Within PET-MAD, in a cluster expansion on structures that the potential relaxed and DFT didn't, Al2OsTc [P4/mmm, tetragonal] (pair: Os Tc) (remark: or higher, for two elements that lie mostly apart) is found to have a temperature at which the structure becomes fully disordered in a cluster expansion trained on machine-learning potential energies of 4000 K.